DFT results

cubic ZrIr7 (space group Fm-3m, No. 225), neutral H_{i} center, 32 atoms/cell | r2SCAN | mean density of states in a window of roughly ±0.4 eV centred on EF: 0.666 states/eV per atom
(100) tetragonal Rb2AgAuH6 surface (space group I4/mmm, No. 139), 8.7-Å-thick slab | PBEsol | surface energy σ: 0.19 J/m2
(010) orthorhombic Hg3STe2 surface (space group Imm2, No. 44), 20.1-Å-thick slab | PBEsol | work function Φ: 4.90 eV
Ta4Nb4Mo, (110)-oriented film, about 14 Å thick, orientation given in the ordered crystal's axes, with titanium in place of the outermost niobium | r2SCAN | calculated Eg: 0.00 eV
(010) orthorhombic Rh3CuZn2 surface (space group Cmmm, No. 65), 18.9-Å-thick slab | r²SCAN+SOC (remark: doubtful: it includes the strain energy of another functional's geometry) | surface energy σ: 1.86 J/m2
ZnO2 (space group Pa-3), (001) surface, 4.9 Å film | PBEsol | ionisation energy: 5.40 eV
cubic K2VBr6 (space group Fm-3m, No. 225) | HSE06 | magnetization M: 0.11 μ_B/atom
tetragonal NbPd3Zn2 (space group P4/mmm, No. 123), Ti_{Nb} center, 1 of 4 replaced | r2SCAN | mean density of states in a window of roughly ±0.4 eV centred on EF: 0.411 states/eV per atom
Nb5Se4 (space group I4/m), (110) surface, 13.9 Å film | r2SCAN | mean density of states in a window of roughly ±0.2 eV centred on EF: 0.437 states/eV per atom
cubic PdSbF6 (space group Fm-3m, No. 225) | r²SCAN+SOC | mean atomic volume: 18.9 Å³/atom
monoclinic Ta2Nb4Si5 (space group C2/c, No. 15), neutral Nb_{Ta} center, vs. pure elements, 44 atoms/cell | PBEsol | ΔEf: -0.16 eV
rhombohedral Ga2Al5As4Sb3 (space group R3m, No. 160), neutral V_{Sb} center (site 3 of 3), 42 atoms/cell | HSE12 (remark: doubtful) | total magnetic moment per cell: 1 μB
(001) tetragonal TiW2 surface (space group I4/mmm, No. 139), 9.5-Å-thick slab | rev-vdW-DF2 (remark: doubtful: it includes the strain energy of another functional's geometry) | surface energy σ: 4.58 J/m2
tetragonal potassium monouranate (K2UO4) (space group I4/mmm, No. 139), (001) surface plane, 13.2-Å-thick slab | PBEsol+SOC (remark: doubtful: it includes the strain energy of another functional's geometry) | surface energy σ: 0.21 J/m2
(010) orthorhombic PtPd5Cu6 surface (space group Cmmm, No. 65), 18.9-Å-thick slab | HSE06 | calculated Eg: 0.00 eV
cubic AuCr4GaS8 (space group F-43m, No. 216), Zn_{Au} center, 1 of 4 replaced | r2SCAN (remark: not the ground state; doubtful) | spin polarisation in the vicinity of the Fermi level: 30.26 %